{"compound": "ZrNbGa(100) surface", "space_group": "P4/nmm, No. 129", "system": "3.8 Å thick", "method": "PBEsol+DMFT", "largest lasting moment of a d shell in the paramagnet [μB]": 0.116, "largest instantaneous moment of a d shell [μB]": 1.772, "mass enhancement of the quasiparticles": 1.039}